Simulation summary

Compound & Symmetry & System & Theory & Maximum PM-phase persistent d-shell moment [μ_B] & Maximum instantaneous local moment of a d shell [μ_B] \\
\hline
trigonal MnIr3Al2 & #164 & Ge at the Al position, 1 in 12 & PBEsol+DMFT & 3.767 & 3.897 \\